Computed values

r2SCAN+rVV10 run on Ga2AsP(001) (P-4m2) [zincblende (100)]/MoSe2(0001) (P63/mmc) finished: interface separation energy = 0.327 J m⁻², shortest interfacial contact distance = 2.94 Å, potential step due to the interface dipole = 0.247 eV
r2SCAN+rVV10 with HSE06 band edges run on CaCl2(110) (Pnnm) on B6P(10-11) (R-3m) finished: band offset VBM(CaCl2) − VBM(B6P) = -1.55 eV, band offset CBM(CaCl2) − CBM(B6P) = 2.29 eV
r²SCAN run on B2 FeCo finished: shear modulus = 118 GPa, elastic modulus = 297 GPa
r2SCAN+rVV10 run on WSe2/WSTe van der Waals heterostructure finished: interface binding energy = 18.1 meV Å⁻², interlayer spacing = 3.75 Å, interface dipole barrier = 0.0810 eV
r2SCAN+rVV10 run on CaSO4(100) (Cmcm)/CuNbO3(110) (C2/m) finished: interface separation energy = 0.894 J m⁻², shortest interfacial contact distance = 2.20 Å, potential step due to the interface dipole = -0.349 eV
r2SCAN+rVV10 with HSE06 band edges run on SrS(100) (Fm-3m) on As2Se3(010) (P21/c) finished: band offset VBM(SrS) − VBM(As2Se3) = 0.199 eV, band offset CBM(SrS) − CBM(As2Se3) = 1.65 eV
r2SCAN+rVV10 run on NbN(100) (Fm-3m)/CuScO2(10-10) (P63/mmc) (remark: this method failed a lab check: work of separation) finished: interface separation energy = 1.66 J m⁻²
r2SCAN+rVV10 with HSE06 band edges run on Im-3m Mo(111) on R-3 MnTiO3(0001) (remark: this method failed a lab check: a barrier's change between two metals on one substrate) finished: Schottky barrier to the conduction band = 0.990 eV, Schottky barrier to the valence band = 2.37 eV